Calculated properties

gas-phase reaction Ti(SiMe3)Cl3 → TiCl3 + SiMe3
functional: r2SCAN-D4//PBE0-D3(BJ)
remark: not checked against measurements
bond dissociation enthalpy at 298 K: 183.6 kJ/mol

gas-phase reaction TaF5(OH2) → TaF5 + H2O
functional: CCSD(T)//PBE0-D3(BJ)
remark: not checked against measurements
bond dissociation enthalpy at 298 K: 89.8 kJ/mol

gas-phase reaction Ti(NMe2)4(OH2) → Ti(NMe2)4 + H2O
functional: r2SCAN-D4//PBE0-D3(BJ)
remark: not checked against measurements; a ligand is only loosely held
bond dissociation enthalpy at 298 K: 23.0 kJ/mol

gas-phase reaction ZnMe(OH) → ZnMe + OH
functional: PBE0-D3(BJ)
remark: not checked against measurements
bond dissociation enthalpy at 298 K: 411.1 kJ/mol
reaction entropy at 298 K and 1 bar: 130 J/(mol K)

the gas-phase reaction ZrCl3(NCO) → ZrCl3 + NCO
functional: PBE0-D3(BJ)
remark: not checked against measurements
bond dissociation enthalpy at 298 K: 483.4 kJ/mol
reaction entropy at 298 K and 1 bar: 164 J/(mol K)

the gas-phase reaction WCl3(NMe2)3 → WCl2(NMe2)3 + Cl
functional: ωB97M(2)//PBE0-D3(BJ)
remark: the functionals disagree widely
bond dissociation enthalpy at 298 K: 290.2 kJ/mol

gas-phase reaction Li(OEt) → Li + OEt
functional: PBE0-D3(BJ)
remark: not checked against measurements
bond dissociation enthalpy at 298 K: 345.6 kJ/mol
reaction entropy at 298 K and 1 bar: 125 J/(mol K)

gas-phase reaction Zn(OH)2 → Zn(OH) + OH
functional: CCSD(T)//PBE0-D3(BJ)
remark: not checked against measurements
bond dissociation enthalpy at 298 K: 421.5 kJ/mol

the gas-phase reaction GaCl3(OMe2) → GaCl3 + Me2O
functional: PBE0-D3(BJ)
remark: this method missed its lab check
bond dissociation enthalpy at 298 K: 95.7 kJ/mol
reaction entropy at 298 K and 1 bar: 151 J/(mol K)

gas-phase reaction NiCp(allyl) → NiCp + allyl
functional: r2SCAN-D4//PBE0-D3(BJ)
remark: not checked against measurements
bond dissociation enthalpy at 298 K: 343.9 kJ/mol

gas-phase reaction Rh(acac)(chd) → Rh(acac) + chd, acac: acetylacetonato, chd: 1,3-cyclohexadiene
functional: CCSD(T)//PBE0-D3(BJ)
remark: not checked against measurements; a ground state's spin is unsure
bond dissociation enthalpy at 298 K: 335.0 kJ/mol

the gas-phase reaction PH2(CF3) → PH2 + CF3
functional: CCSD(T)//PBE0-D3(BJ)
bond dissociation enthalpy at 298 K: 299.6 kJ/mol

the gas-phase reaction Mg(acac)2(PMe3) → Mg(acac)2 + PMe3, acac: acetylacetonato
functional: ωB97M-V//PBE0-D3(BJ)
remark: not checked against measurements
bond dissociation enthalpy at 298 K: 36.2 kJ/mol
Gibbs energy of reaction at 298 K and 1 bar: -5 kJ/mol
Gibbs energy of reaction at 500 K and 1 bar: -36 kJ/mol
Gibbs energy of reaction at 700 K and 1 bar: -68 kJ/mol

gas-phase reaction ZnH(OMe) → ZnH + OMe
functional: PBE0-D3(BJ)
remark: not checked against measurements
bond dissociation enthalpy at 298 K: 338.8 kJ/mol
reaction entropy at 298 K and 1 bar: 141 J/(mol K)

gas-phase reaction SbH2Et → SbH2 + Et
functional: CCSD(T)//PBE0-D3(BJ)
bond dissociation enthalpy at 298 K: 226.8 kJ/mol

gas-phase reaction SiBr → Si + Br
functional: r2SCAN-D4//PBE0-D3(BJ)
bond dissociation enthalpy at 298 K: 370.9 kJ/mol

gas-phase reaction SePhCl → SeCl + Ph
functional: PBE0-D3(BJ)
remark: not checked against measurements
bond dissociation enthalpy at 298 K: 300.4 kJ/mol
reaction entropy at 298 K and 1 bar: 159 J/(mol K)

the gas-phase reaction GaMe2 → GaMe + Me
functional: PBE0-D3(BJ)
remark: not checked against measurements
bond dissociation enthalpy at 298 K: 144.2 kJ/mol
reaction entropy at 298 K and 1 bar: 123 J/(mol K)

gas-phase reaction GaMe3 → GaMe2 + Me
functional: ωB97M-V//PBE0-D3(BJ)
remark: not checked against measurements
bond dissociation enthalpy at 298 K: 317.3 kJ/mol
Gibbs energy of reaction at 298 K and 1 bar: 271 kJ/mol
Gibbs energy of reaction at 500 K and 1 bar: 239 kJ/mol
Gibbs energy of reaction at 700 K and 1 bar: 206 kJ/mol

gas-phase reaction Te(SH)2 → Te(SH) + SH
functional: CCSD(T)//PBE0-D3(BJ)
remark: not checked against measurements
bond dissociation enthalpy at 298 K: 213.0 kJ/mol

gas-phase reaction Si(SiH3)F3 → Si(SiH3)F2 + F
functional: ωB97M-V//PBE0-D3(BJ)
bond dissociation enthalpy at 298 K: 662.4 kJ/mol
Gibbs energy of reaction at 298 K and 1 bar: 616 kJ/mol
Gibbs energy of reaction at 500 K and 1 bar: 584 kJ/mol
Gibbs energy of reaction at 700 K and 1 bar: 552 kJ/mol

gas-phase reaction W(CO)5(thf) → W(CO)5 + THF, thf: tetrahydrofuran
functional: ωB97M-V//PBE0-D3(BJ)
remark: this method missed its lab check
bond dissociation enthalpy at 298 K: 118.9 kJ/mol
Gibbs energy of reaction at 298 K and 1 bar: 70 kJ/mol
Gibbs energy of reaction at 500 K and 1 bar: 34 kJ/mol
Gibbs energy of reaction at 700 K and 1 bar: -1 kJ/mol

gas-phase reaction GaEt3(thf) → GaEt3 + THF, thf: tetrahydrofuran
functional: ωB97M-V//PBE0-D3(BJ)
remark: this method missed its lab check
bond dissociation enthalpy at 298 K: 62.4 kJ/mol
Gibbs energy of reaction at 298 K and 1 bar: 12 kJ/mol
Gibbs energy of reaction at 500 K and 1 bar: -23 kJ/mol
Gibbs energy of reaction at 700 K and 1 bar: -57 kJ/mol

gas-phase reaction As(NHMe)3 → As(NHMe)2 + NHMe
functional: ωB97M(2)//PBE0-D3(BJ)
remark: not checked against measurements
bond dissociation enthalpy at 298 K: 279.2 kJ/mol